Calculated properties

crystal & space group & case & theory & remark & surface energy [J/m2] & experimental value \\
\hline
Ta2S5 & Pmmn & (010) surface, 7.5 Å film & DFT-PBEsol & - & 0.61 & - \\
TiMoN2 & P-6m2 & (11-20) surface, 4.3 Å film & PET-OMAD-S (machine-learned potential) & - & 2.33 & - \\
B1 AlN & - & (001) surface, 10.1 Å film & DFT-r2SCAN & - & 1.55 & - \\
IrCoGeSi & P2_1 & (100) surface, 13.9 Å film & DFT-r2SCAN & doubtful: it includes the strain energy of another functional's geometry & 1.69 & - \\
SnGe4C & P3m1 & (11-20) surface, 3.9 Å film & PET-OMat-S (machine-learned potential) & - & 0.25 & - \\
SiCO4 & C2221 & (110) surface, 13.3 Å film & DFT-PBEsol & - & 0.28 & - \\
ordered NiGe0.5Si0.5 & P2_1/m & (001) surface, 17.0 Å film & DFT-PBE & doubtful: it includes the strain energy of another functional's geometry & 1.30 & - \\
LaCu2Sn2 & P4/nmm & (100) surface, 6.8 Å film & DFT (LDA) & doubtful: it includes the strain energy of another functional's geometry & 1.22 & - \\
Co2Al5 & C2/m & (100) surface, 4.2 Å film & DFT-PBE & - & 1.73 & - \\
TiNiGe & Pnma & (100) surface, 6.2 Å film & PET-OMat-S (machine-learned potential) & - & 1.91 & - \\
ordered Ti0.5Zr0.5O2 & P-42_1m & (100) surface, 4.8 Å film & PET-OMat-S (machine-learned potential) & - & 0.74 & - \\
Hg2MgS2Se & I-4m2 & (100) surface, 8.4 Å film & PET-MAD-S 1.6 (machine-learned potential) & - & 0.34 & - \\
NiCu & C2/m & (110) surface, 7.1 Å film & WC & doubtful: it includes the strain energy of another functional's geometry & 2.76 & - \\
Mo2C & Pbcn & (001) surface, 10.4 Å film & DFT-PBE & - & 3.20 & - \\
η-AuSn4 & Ccce & (001) surface, 6.5 Å film & optB88-vdW & - & 0.47 & - \\
CuAlTe2 & R-3m & (11-20) surface, 8.0 Å film & PET-MAD-S 1.6 (machine-learned potential) & - & 0.09 & - \\
Na3HF2 & C2/m & (100) surface, 10.0 Å film & DFT-PBE & - & 0.52 & - \\
ZrO2 & Pca2_1 & (100) surface, 10.6 Å film & PET-MAD-S 1.6+D3(BJ) (machine-learned potential) & - & 1.72 & ZrO2 (monoclinic, P21/c): mean surface energy = 2.9 J/m² (surface enthalpy, hydrated surface, averaged over facets, calorimetry on nanoparticles) \\
ordered In0.4Al0.6As0.8Sb0.2 & R3m & (11-20) surface, 4.3 Å film & DFT-PBE & - & 0.41 & - \\
AlScGaN3 & I4mm & (110) surface, 4.3 Å film & DFT-PBE & doubtful: it includes the strain energy of another functional's geometry & 0.81 & - \\
MgSiO3 & C2/m & (100) surface, 20.7 Å film & SevenNet-l3i5 (machine-learned potential) & - & 0.93 & - \\
Cs2LiCl3 & Cmcm & (110) surface, 8.4 Å film & PBE+D3 & doubtful: it includes the strain energy of another functional's geometry & 0.28 & - \\
CoNiSi2 & Pmc2_1 & (110) surface, 8.2 Å film & DFT-PBEsol & - & 2.04 & - \\
zircon-type BNbO4 & - & (110) surface, 8.9 Å film & DFT-PBE & - & 1.21 & - \\
ScGaN2 & P3m1 & (11-20) surface, 10.1 Å film & DFT-PBEsol & - & 1.43 & - \\
HfSi4C5 & I-4 & (100) surface, 3.5 Å film & DFT-PBE & doubtful: it includes the strain energy of another functional's geometry & 2.57 & - \\
Sr2LaTaAs4 & C2/m & (100) surface, 21.4 Å film & DFT-r2SCAN & doubtful: it includes the strain energy of another functional's geometry & 1.24 & - \\
fluorite-type NiSi2 & - & (111) surface, 6.2 Å film & DFT (LDA) & doubtful: it includes the strain energy of another functional's geometry & 1.32 & - \\
VWN2 & Imm2 & (100) surface, 5.7 Å film & MACE-MPA-0 (machine-learned potential) & - & 1.92 & - \\
B3 BeS & - & (110) surface, 15.5 Å film & SCAN & doubtful: it includes the strain energy of another functional's geometry & 0.74 & - \\
PdNiSi2 & Pmn21 & (010) surface, 10.7 Å film & vdW-DF2 & doubtful: it includes the strain energy of another functional's geometry & 1.12 & - \\
PtNiGeSi & Pmm2 & (110) surface, 7.1 Å film & PET-OMat-S (machine-learned potential) & - & 0.55 & - \\